Simulation summary

r2SCAN with spin–orbit coupling run on Rb2PdBr4Cl2 (space group I4/mmm) finished: SOC-induced valence-band spin splitting = 0.00 meV, spin-splitting coefficient αVB = 0.00 eV Å, spin-splitting energy ΔE (CB) = 0.00 meV, conduction band spin splitting parameter αc = 0.00 eV Å
r2SCAN with spin–orbit coupling run on Cs4CdSb2 (cesium cadmium antimonide) (space group R-3m) finished: SOC-induced valence-band spin splitting = 0.00 meV, spin-splitting coefficient αVB = 0.00 eV Å, spin-splitting energy ΔE (CB) = 0.00 meV, conduction band spin splitting parameter αc = 0.00 eV Å